Calculated properties

In4NP2As (I-42m) by r2SCAN meta-GGA (remark: doubtful: a label or description may not fit the structure that was computed) -> energy relative to the Pmm2 order with 29% unlike pairs -22.62 meV/atom